First-principles data

## Y2Ga2Al3 (C2/m)
DFT (r2SCAN) results
lightness (L*): 81
a*: 0.00
b* coordinate in CIELAB colour space: 1
colour coordinate C* (CIELAB): 1

## Ga2SrBaSi2 (P63/mmc)
DFT (r2SCAN) results
lightness (L*): 69
a*: -6
b* coordinate in CIELAB colour space: -1
colour coordinate C* (CIELAB): 6

## BiAgSr2 (P4/mmm)
r2SCAN+rVV10 results
lightness (L*): 72
a*: -1
b* coordinate in CIELAB colour space: 1
colour coordinate C* (CIELAB): 1

## Pd4Zr2HfP4 (Pm)
DFT (r2SCAN) results
lightness (L*): 76
a*: -1
b* coordinate in CIELAB colour space: 4
colour coordinate C* (CIELAB): 4

## Sn3MgCa4 (I4/mcm)
DFT (r2SCAN) results
lightness (L*): 76
a*: -3
b* coordinate in CIELAB colour space: 1
colour coordinate C* (CIELAB): 4

## Ir9LaSr2 (R-3m)
DFT (r2SCAN) results
lightness (L*): 84
a*: 2
b* coordinate in CIELAB colour space: 3
colour coordinate C* (CIELAB): 4

## TaNb2In (Cmmm)
DFT (r2SCAN) results
lightness (L*): 78
a*: 1
b* coordinate in CIELAB colour space: -1
colour coordinate C* (CIELAB): 2

## CoCeGe3 (I4mm)
DFT (r2SCAN) results
lightness (L*): 80
a*: -3
b* coordinate in CIELAB colour space: 5
colour coordinate C* (CIELAB): 6

## Ni3Fe (R-3m)
DFT (r2SCAN) results
lightness (L*): 85
a*: -2
b* coordinate in CIELAB colour space: 2
colour coordinate C* (CIELAB): 2

## ZrTiAsP (P-6m2)
DFT (r2SCAN) results
lightness (L*): 75
a*: 1
b* coordinate in CIELAB colour space: 4
colour coordinate C* (CIELAB): 4

## GaCuPd4P (P4/mmm)
DFT (r2SCAN) results
lightness (L*): 80
a*: -3
b* coordinate in CIELAB colour space: 2
colour coordinate C* (CIELAB): 3

## Cu3Li4NaF12 (Im-3)
DFT (r2SCAN) results
lightness (L*): 36
a*: -4
b* coordinate in CIELAB colour space: 3
colour coordinate C* (CIELAB): 5

## LaYSeS (R3m)
DFT (r2SCAN) results
lightness (L*): 69
a*: 12
b* coordinate in CIELAB colour space: 26
colour coordinate C* (CIELAB): 28

## Al7Zn3Ag2 (P2/m)
DFT (r2SCAN) results
lightness (L*): 93
a*: 0.00
b* coordinate in CIELAB colour space: 0.00
colour coordinate C* (CIELAB): 0.00

## Mo15Ti (Cmmm)
DFT (r2SCAN) results
lightness (L*): 82
a*: 0.00
b* coordinate in CIELAB colour space: 1
colour coordinate C* (CIELAB): 1

## Al2FeMgLa (P4/mmm)
DFT (r2SCAN) results
lightness (L*): 75
a*: -2
b* coordinate in CIELAB colour space: 1
colour coordinate C* (CIELAB): 2